Simulation summary

the reaction SiBr2* → SiBr* + Br* on Si-terminated HfSi(210) (axes b < c < a)
functional: rev-vdW-DF2
TS Si···Br distance (bond cleavage): 3.16 Å
modulus of the imaginary harmonic frequency of the transition structure on a rigid slab: 72 1/cm
Bader charge on the adsorbate in the transition state (net): -0.88 e
zero-point vibrational energy correction to the forward reaction barrier: -0.01 eV